Simulation summary

| Compound | System | Method | Rise of the SiF (at 58.77 fs) [Å] | Rise of the SiF (at 71.03 fs) [Å] | Rise of the SiF (at 84.41 fs) [Å] |
|---|---|---|---|---|---|
| siloxane-reconstructed bare α-quartz SiO<sub>2</sub>(0001) after addition of HF at 0.7 nm⁻² | recoil ejection of SiF from the surface, kick along the outward normal to the group SiF as a whole, which has 3 Si-O bonds to the surface and whose Si lies 1.52 Å below the highest atom, 1.44 nm² cell at 0 K, one trajectory after a recoil of 23.94 eV | r²SCAN molecular dynamics | 3.51 | 4.01 | 4.53 |